Calculated properties

O interstitial in amorphous InGaZnO<sub>4</sub>, site whose relaxed q = 0 state is a peroxy group, bonds in Å: first O to Ga 1.91 and In 2.63, second O to In 2.17 and 2.24; DFT-r2SCAN (remark: a learned potential made the glass; not checked against measurements, and a related check on crystals missed; the RPA puts such levels lower in energy; one site in one model; includes a lasting rearrangement of the glass); (0/2−) thermodynamic transition level below the conduction band edge: 0.79 eV